Compound, Space group, Method, Result
hexagonal CsV₃O₁₂SeTe, "P6₃, #173", r²SCAN, largest longitudinal piezoelectric stress coefficient 0.51 C/m²; largest longitudinal piezoelectric strain coefficient 6.2 pC/N; largest longitudinal piezoelectric voltage coefficient 66.0 mV m/N; largest piezoelectric shear coefficient 8.2 pC/N; hydrostatic piezoelectric coefficient 12.1 pC/N; largest coupling of a longitudinal thickness vibration 4.6 %
Na2AlBS4, I-4, r²SCAN, "largest longitudinal piezoelectric stress coefficient 0.69 C/m²; hydrostatic piezoelectric coefficient 0.0 pC/N; largest coupling of a longitudinal thickness vibration 6.7 %; largest transverse coefficient e31,f of a clamped film 1.97 C/m²; largest harvesting figure e31,f²/ε 34.2 GPa"
hexagonal KV₃O₁₂SeTe, "P6₃, #173", r²SCAN, largest longitudinal piezoelectric stress coefficient 0.20 C/m²; largest longitudinal piezoelectric strain coefficient 3.7 pC/N; largest longitudinal piezoelectric voltage coefficient 30.0 mV m/N; largest piezoelectric shear coefficient 8.1 pC/N; largest coupling of a longitudinal thickness vibration 0.6 %; largest coupling of a shear thickness vibration 0.9 %
tetragonal ScCsO₂, "I-42d, #122", GGA-PBEsol, largest longitudinal piezoelectric stress coefficient 0.15 C/m²; largest longitudinal piezoelectric strain coefficient 5.7 pC/N; largest longitudinal piezoelectric voltage coefficient 49.1 mV m/N; largest piezoelectric shear coefficient 38.4 pC/N; hydrostatic piezoelectric coefficient 0.0 pC/N; largest coupling of a longitudinal thickness vibration 0.3 %
monoclinic Zn₂NH₂F₃, "Cm, #8", GGA-PBEsol, largest longitudinal piezoelectric stress coefficient 0.53 C/m²; largest longitudinal piezoelectric strain coefficient 14.3 pC/N; largest longitudinal piezoelectric voltage coefficient 300.2 mV m/N; largest piezoelectric shear coefficient 15.4 pC/N; hydrostatic piezoelectric coefficient 16.3 pC/N; largest coupling of a longitudinal thickness vibration 14.5 %
tetragonal SnSrLi₂S₄, "I-42m, #121", GGA-PBEsol, largest longitudinal piezoelectric stress coefficient 0.38 C/m²; largest longitudinal piezoelectric strain coefficient 8.6 pC/N; largest longitudinal piezoelectric voltage coefficient 85.2 mV m/N; largest piezoelectric shear coefficient 27.8 pC/N; hydrostatic piezoelectric coefficient 0.0 pC/N; largest coupling of a longitudinal thickness vibration 2.3 %
langasite-type NbGa₃Ba₃Si₂O₁₄, -, GGA-PBEsol, largest longitudinal piezoelectric stress coefficient 0.48 C/m²; largest longitudinal piezoelectric strain coefficient 6.1 pC/N; largest longitudinal piezoelectric voltage coefficient 50.4 mV m/N; largest piezoelectric shear coefficient 12.2 pC/N; hydrostatic piezoelectric coefficient 0.0 pC/N; largest coupling of a longitudinal thickness vibration 1.4 %
La4O4Se3, Amm2, r²SCAN, largest longitudinal piezoelectric stress coefficient 1.22 C/m²; largest coupling k² of a plate's longitudinal thickness vibration 5.3 %
Sr4Ga3Al3O12Te, P-43n, r²SCAN, largest longitudinal piezoelectric stress coefficient 0.49 C/m²; largest longitudinal piezoelectric strain coefficient 6.3 pC/N; largest longitudinal piezoelectric voltage coefficient 63.6 mV m/N; largest piezoelectric shear coefficient 11.0 pC/N; hydrostatic piezoelectric coefficient 0.0 pC/N; largest coupling of a longitudinal thickness vibration 1.8 %
monoclinic Ti₂SrBaO₆, "Cm, #8", r²SCAN, largest longitudinal piezoelectric stress coefficient 9.11 C/m²; largest longitudinal piezoelectric strain coefficient 188.5 pC/N; largest longitudinal piezoelectric voltage coefficient 79.9 mV m/N; largest piezoelectric shear coefficient 396.0 pC/N; hydrostatic piezoelectric coefficient 29.2 pC/N; largest coupling of a longitudinal thickness vibration 45.2 %
tetragonal HgLi₂Br₄, "P-42m, #111", GGA-PBEsol, largest longitudinal piezoelectric stress coefficient 0.26 C/m²; largest longitudinal piezoelectric strain coefficient 16.7 pC/N; largest longitudinal piezoelectric voltage coefficient 236.2 mV m/N; largest piezoelectric shear coefficient 44.0 pC/N; hydrostatic piezoelectric coefficient 0.0 pC/N; largest coupling of a longitudinal thickness vibration 4.1 %